First-principles data

DFT (r2SCAN) gives RaPo3 (space group P4/mbm) an a of 8.464 angstrom and a cell length c of 4.507 angstrom. r2SCAN+D3(BJ) gives Sb2Se (space group P-3m1) an a of 4.177 angstrom and a cell length c of 17.19 angstrom. DFT (r2SCAN) predicts that Ga substituting for Sn in AgBiSnS4 (space group Imma) (1 in 4) has an a of 7.702 angstrom, a unit cell dimension b of 7.863 angstrom, a cell length c of 11.11 angstrom, an avg. dopant–NN distance (6 neighbors) of 2.517 angstrom and a volume change per atom of -2.441 %. DFT (r2SCAN) predicts that LaRhAl$_{11}$ (space group P$\bar{1}$) has an a of 5.153 angstrom, a unit cell dimension b of 6.848 angstrom and a cell length c of 7.241 angstrom. DFT (r2SCAN) predicts that Ge6SSeTe4 (space group Pm) has an a of 7.776 angstrom, a unit cell dimension b of 4.074 angstrom and a cell length c of 10.08 angstrom. DFT (r2SCAN) predicts that As$_\text{Ta}$ in TaPd (space group P4/nmm) (1-in-16 replacement) has an a of 3.272 angstrom, a cell length c of 6.086 angstrom, an avg. dopant–NN distance (14 neighbors) of 2.960 angstrom and a volume change per atom of -0.621 %. DFT (r2SCAN) predicts that B$_\text{Al}$ (site 3 of 3) in ordered In$_{0.5}$Ga$_{0.125}$Al$_{0.375}$N (space group P3m1) (1-in-9 replacement) has an a of 3.309 angstrom, a cell length c of 21.72 angstrom, an avg. dopant–NN distance (4 neighbors) of 1.737 angstrom and a volume change per atom of -1.602 %. DFT (r2SCAN) predicts that Ba$_8$AuIn$_2$ (space group C2/m) has an a of 21.28 angstrom, a unit cell dimension b of 5.973 angstrom, a cell length c of 8.152 angstrom, a mass density of 5.124 g/cm³, an average nearest-neighbor distance of 3.508 angstrom and a conventional-cell β of 107.4 degrees. DFT (r2SCAN) predicts that Hf$_2$ZrTaFe$_8$ (space group P3m1) has an a of 4.962 angstrom and a cell length c of 8.098 angstrom. DFT (r2SCAN) gives La2GaAl5 (space group Amm2) an a of 4.541 angstrom, a unit cell dimension b of 6.700 angstrom and a cell length c of 11.71 angstrom. DFT (r2SCAN) gives Be$_\text{Sn}$ in IrSn (space group P$\bar{3}$m1) (1-in-18 replacement) an a of 3.920 angstrom, a cell length c of 5.682 angstrom, an avg. dopant–NN distance (6 neighbors) of 2.374 angstrom and a volume change per atom of -2.641 %. DFT (PBEsol) predicts that a slab cut parallel to the (100) plane of ordered Hf$_{0.5}$Zr$_{0.5}$Zn$_2$ (thickness ≈ 8 Å, indexed as {11-20} in the underlying hexagonal cell) has an a of 6.276 angstrom, a unit cell dimension b of 7.369 angstrom, an average nearest-neighbor distance of 2.615 angstrom and a thickness excluding van der Waals radii of 6.628 angstrom. DFT (r2SCAN) predicts that K$_\text{Ca}$ in davemaoite (monocalcium silicate) (space group Pm$\bar{3}$m) (1-in-7 replacement) has an a of 3.584 angstrom, an avg. dopant–NN distance (12 neighbors) of 2.589 angstrom and a volume change per atom of 0.730 %. DFT (r2SCAN) predicts that Ni substituting for Cu (site 1 of 4) in PdAu2Cu4Sn5 (space group P3m1) (1 in 12) has an a of 4.144 angstrom, a cell length c of 15.51 angstrom, an avg. dopant–NN distance (8 neighbors) of 2.631 angstrom and a volume change per atom of -0.602 %. DFT (r2SCAN) gives Hf$_\text{Mg}$ in spinel MgV$_2$O$_4$ (space group Fd$\bar{3}$m) (1-in-4 replacement) (remark: not the ground state) an a of 8.491 angstrom, an avg. dopant–NN distance (4 neighbors) of 1.960 angstrom and a volume change per atom of 3.348 %. r2SCAN+D3(BJ) gives I substituting for S (site 1 of 3) in TiS3 (space group P21/m) (16.7% I) an a of 5.490 angstrom, a unit cell dimension b of 3.439 angstrom, a cell length c of 9.093 angstrom, an average distance from the impurity site to its closest neighbour of 2.732 angstrom and a volume change per atom of 14.83 %.